{"compound": "ScZr3Ru4", "space_group": "Im-3m", "system": "spin-orbit: if heavy", "method": "r2SCAN", "ρ(300 K) for 8 nm × 8 nm wire (r2SCAN, SOC-corrected where applicable) [μΩ cm]": 23.3}
{"compound": "DyNi3Al9", "space_group": "R32", "method": "r2SCAN", "mass density [g/cc]": 4.69, "E_compound − E_competing phases [meV/atom]": -23, "total density of states (TDOS) at EF [per eV per atom]": 0.17}